First-principles data

triclinic MgGe$_2$O$_5$ [P$\bar{1}$], 300 K by r²SCAN → ω at 50% κ$_{ph}$ accumulation (100 nm grains) 106 1/cm, ω at 90% κ$_{ph}$ accumulation (100 nm grains) 301 1/cm
Ba2CuO2F2 [I4/mmm], at 300 K by r²SCAN → ω at 50% κ$_{ph}$ accumulation (100 nm grains) 89 1/cm, ω at 90% κ$_{ph}$ accumulation (100 nm grains) 299 1/cm
NZP-type CaTi$_4$(PO$_4$)$_6$, 300 K by r²SCAN → ω at 50% κ$_{ph}$ accumulation (100 nm grains) 104 1/cm, ω at 90% κ$_{ph}$ accumulation (100 nm grains) 384 1/cm
AgAlSi3O8 [P-1], at 300 K by r²SCAN → ω at 50% κ$_{ph}$ accumulation (100 nm grains) 205 1/cm, ω at 90% κ$_{ph}$ accumulation (100 nm grains) 577 1/cm
hexagonal Ba$_3$(BO$_3$)As [P6$_3$/mmc], 300 K by r²SCAN → ω at 50% κ$_{ph}$ accumulation (100 nm grains) 50 1/cm, ω at 90% κ$_{ph}$ accumulation (100 nm grains) 225 1/cm
rhombohedral ZnGaPS [R3m], 600 K by r²SCAN → ω at 50% κ$_{ph}$ accumulation (100 nm grains) 75 1/cm, ω at 90% κ$_{ph}$ accumulation (100 nm grains) 138 1/cm
trigonal Mo$_2$TeSe$_3$ [P3m1], 600 K by r2SCAN+rVV10 → ω at 50% κ$_{ph}$ accumulation (100 nm grains) 76 1/cm, ω at 90% κ$_{ph}$ accumulation (100 nm grains) 129 1/cm
K2UF6 [P-62m], at 300 K by r2SCAN+U → ω at 50% κ$_{ph}$ accumulation (100 nm grains) 62 1/cm, ω at 90% κ$_{ph}$ accumulation (100 nm grains) 210 1/cm